Calculated properties

tetragonal ordered Sr0.5Ca0.5O [I-42d] by r2SCAN meta-GGA → volume 19.6 A^3/atom